Simulation summary

crystal & space group & system & functional & remark & result & experimental value \\
\hline
TaW5Mo4 & P4/mmm & +3% biaxial strain in the (001) plane, other dimensions held & r²SCAN-L & doubtful & average DOS within approximately ±0.2 eV of the Fermi level 0.543 states/eV per atom & - \\
Mg4PdHg2 & R-3m & using the Mg4PdZn2 cell parameters & GGA-PBEsol & - & average DOS within approximately ±0.2 eV of the Fermi level 0.288 states/eV per atom & - \\
LaCoIn5 & P4/mmm & applied [100]–[001] shear of +2.25% & revTPSS & - & average DOS within approximately ±0.2 eV of the Fermi level 0.401 states/eV per atom & - \\
MgHg3S2Se2 & R-3m & - & r²SCAN+rVV10 & - & average DOS within approximately ±0.2 eV of the Fermi level 0.383 states/eV per atom & - \\
CuIn2Bi & R3m & - & AM05 & - & average DOS within approximately ±0.2 eV of the Fermi level 0.447 states/eV per atom; avg. Fermi velocity vF 8.920 10⁵ m/s & - \\
RhZn7 & Fm-3m & using the RhPd7 cell parameters & LDA & doubtful & average DOS within approximately ±0.2 eV of the Fermi level 0.322 states/eV per atom & - \\
rock-salt mercury monoxide & - & - & HSE12s & - & average DOS within approximately ±0.2 eV of the Fermi level 0.219 states/eV per atom; avg. Fermi velocity vF 3.487 10⁵ m/s & - \\
LaTiAl2O6 & P-3m1 & - & r²SCAN & - & average DOS within approximately ±0.2 eV of the Fermi level 0.342 states/eV per atom; spin polarization near the Fermi level 99.96 %; largest atomic spin magnetic moment 0.905 Bohr magnetons & - \\
Ba3Cd4Ge2 & C2/m & using the Ba3Zn4Ge2 cell parameters & r²SCAN & - & average DOS within approximately ±0.2 eV of the Fermi level 0.560 states/eV per atom & - \\
AuAgBr5 & C2/m & - & r²SCAN+D3(BJ) & - & average DOS within approximately ±0.2 eV of the Fermi level 0.301 states/eV per atom & - \\
AgIn2Bi & R3m & - & r²SCAN & - & average DOS within approximately ±0.2 eV of the Fermi level 0.340 states/eV per atom; avg. Fermi velocity vF 10.47 10⁵ m/s & - \\
MnSi & P213 & on the lattice of WSi & TM & - & average DOS within approximately ±0.2 eV of the Fermi level 0.421 states/eV per atom; spin polarization near the Fermi level -37.49 %; largest atomic spin magnetic moment 2.326 Bohr magnetons & unstrained MnSi (B20, P213): ordered moment 0.4 μB (for Mn, approximate, low-temperature helical phase) \\
TiS & P63/mmc & - & GGA-PBEsol & - & average DOS within approximately ±0.2 eV of the Fermi level 0.570 states/eV per atom; avg. Fermi velocity vF 2.772 10⁵ m/s & - \\
SrIrNi & Imma & uniaxial strain ∥ [100]: -0.8% & LDA & - & average DOS within approximately ±0.2 eV of the Fermi level 0.723 states/eV per atom & - \\
L10 NbIr & - & - & vdW-DF3-opt2 & - & average DOS within approximately ±0.2 eV of the Fermi level 0.812 states/eV per atom; avg. Fermi velocity vF 6.256 10⁵ m/s & - \\
elemental iron & Fm-3m & - & GW (G0W0 from PBE) & doubtful: the k-mesh, or the interpolation on it, may be too coarse & average DOS within approximately ±0.2 eV of the Fermi level 1.670 states/eV per atom & - \\
HfNbCSi & P-3m1 & - & SOGGA & - & average DOS within approximately ±0.2 eV of the Fermi level 0.347 states/eV per atom & - \\
Ga3AlAsBi3 & Pmm2 & - & r²SCAN & - & average DOS within approximately ±0.2 eV of the Fermi level 0.032 states/eV per atom; Voigt–Reuss–Hill shear modulus 28.33 GPa; Young's modulus (Voigt–Reuss–Hill average) 71.21 GPa; Poisson's ratio from the Hill-averaged bulk and shear moduli 0.257; speed of sound (longitudinal, polycrystalline) 3.624 km s⁻¹; isotropic aggregate VS 2.074 km s⁻¹ & - \\
In2AlP3 & I4/mmm & - & r²SCAN+D4 & - & average DOS within approximately ±0.2 eV of the Fermi level 0.411 states/eV per atom & - \\
UNi2P2 & P4/nmm & - & LDA & - & average DOS within approximately ±0.2 eV of the Fermi level 1.623 states/eV per atom; spin polarization near the Fermi level 62.40 %; largest atomic spin magnetic moment 1.502 Bohr magnetons & - \\
MoMnFeAl & F-43m & - & TM & - & average DOS within approximately ±0.2 eV of the Fermi level 0.373 states/eV per atom; avg. Fermi velocity vF 1.993 10⁵ m/s & - \\
Y2Ni4AlGe3 & P-4m2 & - & r²SCAN & - & average DOS within approximately ±0.2 eV of the Fermi level 0.582 states/eV per atom & - \\
NiZrGeAs & P4/nmm & applied [110]–[001] shear of +2.25% & TM & - & average DOS within approximately ±0.2 eV of the Fermi level 0.674 states/eV per atom; spin polarization near the Fermi level -37.28 %; largest atomic spin magnetic moment 0.198 Bohr magnetons & - \\
ordered Ta0.5Nb0.5Pd3 & P-6m2 & +1% biaxial strain parallel to (11-20) & WC & - & average DOS within approximately ±0.2 eV of the Fermi level 0.519 states/eV per atom & - \\